Simulation summary

We ran HSE06 without spin-orbit coupling, averaged at 300 K, over all directions on intermetallic LiSrBi [Pnma] (carriers: holes) and found that its ⟨m_h*⟩ (HSE06 w/o SOC) is 0.268 m₀.